{"formula": "rhombohedral Cs₈AuIn₈Ga₃", "sg": "R3̄c, rhombohedral", "xc": "r2SCAN+rVV10", "B0 [GPa]": 14}
{"formula": "Sc2WN4", "sg": "Cmcm", "xc": "r²SCAN", "calculated band-gap energy [eV]": 0.6}
{"formula": "monoclinic Fe₂₁Ga₇O₄₀", "sg": "C2, monoclinic", "xc": "r2SCAN+U", "total magnetic moment per atom [Bohr magnetons per atom]": 0.8}
{"formula": "rhombohedral TiTaFe₆", "sg": "R3̄m, rhombohedral", "xc": "r²SCAN", "enthalpy of formation [eV/atom]": 0.0}
{"formula": "tetragonal BaI₂", "sg": "P4₂/mnm, tetragonal", "xc": "HSE", "calculated direct gap Eg^dir [eV]": 4.85}
{"formula": "trigonal CoAlCrBSe₆", "sg": "P3̄1m, trigonal", "xc": "r2SCAN+rVV10", "enthalpy of formation [eV/atom]": -0.4}
{"formula": "monoclinic Sr₄O₂(SO₄)S", "sg": "P2₁, monoclinic", "xc": "r²SCAN", "volume [Å^3/atom]": 19}
{"formula": "hexagonal PI₃", "sg": "P6₃, hexagonal", "xc": "HSE", "calculated band-gap energy [eV]": 2.9}
{"formula": "BaThZr2ON4", "sg": "P4/mmm", "xc": "r²SCAN", "total magnetic moment per atom [Bohr magnetons per atom]": 0.0}
{"formula": "trigonal LiBe₄N₃", "sg": "P3m1, trigonal", "xc": "r²SCAN", "enthalpy of formation [eV/atom]": -1.1}
{"formula": "orthorhombic Co₂B", "sg": "Fddd, orthorhombic", "xc": "r²SCAN", "calculated band-gap energy [eV]": 0.0, "experiment": "Co2B (I4/mcm): band gap 0 eV (a metal, no gap)"}
{"formula": "trigonal La₃RhSe₂", "sg": "P3̄m1, trigonal", "case": "(0001) facet", "xc": "r²SCAN", "surface energy γ [J m⁻²]": 0.8}
{"formula": "AlPO4", "sg": "Pnma", "xc": "DD-r2SCANH", "Eg^dir − Eg (DD-r2SCANH) [eV]": 0.00}
{"formula": "Ta5W2Fe6", "sg": "R-3m", "xc": "r²SCAN", "theoretical density [g/cm^3]": 14.17, "energy relative to competing phases [meV/atom]": 54, "cohesion energy [eV/atom]": 6.48, "electronic DOS g(EF) [per eV per atom]": 0.55}
{"formula": "Ga2SbAs3", "sg": "P3m1", "xc": "r2SCAN+rVV10", "enthalpy of formation [eV/atom]": -0.2}
{"formula": "rhombohedral PbMnZrO₅", "sg": "R3̄, rhombohedral", "xc": "r2SCAN+U+rVV10", "theoretical density [g/cm^3]": 7.36, "energy relative to competing phases [meV/atom]": 54}
{"formula": "rhombohedral BaIr₂O₅", "sg": "R3̄m, rhombohedral", "xc": "r²SCAN", "volume [Å^3/atom]": 13}
{"formula": "orthorhombic TaPd₂Se₄", "sg": "Pnma, orthorhombic", "xc": "r2SCAN+rVV10", "enthalpy of formation [eV/atom]": -0.6}
{"formula": "trigonal BaNi₄O₈", "sg": "P3̄m1, trigonal", "xc": "r2SCAN+U", "enthalpy of formation [eV/atom]": -1.2}
{"formula": "rhombohedral B₄CN₄", "sg": "R3̄c, rhombohedral", "xc": "r2SCAN+rVV10", "total magnetic moment per atom [Bohr magnetons per atom]": 0.0}
{"formula": "PdRu2O4", "sg": "Pmn21", "xc": "r²SCAN", "total magnetic moment per atom [Bohr magnetons per atom]": 0.0}
{"formula": "monoclinic ReSiO₄", "sg": "C2/m, monoclinic", "xc": "HSE", "highest magnetic moment on any atom [Bohr magnetons]": 0.91, "spontaneous magnetization [T]": 0.00}
{"formula": "V2CuSn", "sg": "Imm2", "xc": "r²SCAN", "calculated band-gap energy [eV]": 0.0}
{"formula": "cubic Rh₂As", "sg": "Fm3̄m, cubic", "case": "(110) facet", "xc": "r²SCAN", "work function [eV]": 4.7}
{"formula": "tetragonal NbPt₃Si", "sg": "P4/nmm, tetragonal", "case": "compare: mixture", "xc": "LDA against the same mixture relaxed again", "formation energy with respect to competing phases (LDA) [meV/atom]": 23}
{"formula": "rhombohedral Ca₂OCl₂", "sg": "R3̄m, rhombohedral", "xc": "r2SCAN+rVV10", "elastic shear modulus [GPa]": 16, "Young's modulus of elasticity [GPa]": 41}
{"formula": "monoclinic Ca₂Mg₃CdNiS₇", "sg": "Pc, monoclinic", "xc": "r²SCAN", "total magnetic moment per atom [Bohr magnetons per atom]": 0.0}
{"formula": "monoclinic MnSi₂B₂O₈", "sg": "P2₁/c, monoclinic", "xc": "r2SCAN+U", "theoretical density [g/cm^3]": 3.28, "energy relative to competing phases [meV/atom]": 29}
{"formula": "monoclinic Zn₂TeS", "sg": "Cm, monoclinic", "xc": "r²SCAN", "total magnetic moment per atom [Bohr magnetons per atom]": 0.0}
{"formula": "tetragonal CaAgF₄", "sg": "I4/mcm, tetragonal", "xc": "HSE", "calculated direct gap Eg^dir [eV]": 3.23, "theoretical density [g/cm^3]": 4.45, "energy relative to competing phases [meV/atom]": -15}
{"formula": "Fe2TiS4", "sg": "P-3m1", "xc": "r²SCAN", "enthalpy of formation [eV/atom]": -0.9}
{"formula": "tetragonal BeSiN₂", "sg": "P4̄m2, tetragonal", "xc": "r²SCAN", "total magnetic moment per atom [Bohr magnetons per atom]": 0.0}